1. monoclinic Tl2SmTbS4 (P2/m): r²SCAN+rVV10 density-of-states mass of conduction electrons 2.0 m_e, conduction-band effective DOS at 300 K 7.2e+19 cm⁻³, energy of the next conduction band above the lowest one 0.03 eV, hole effective mass mh* 0.36 m_e, valence band DOS mass 0.39 m_e, VB effective density of states at 300 K 6e+18 cm⁻³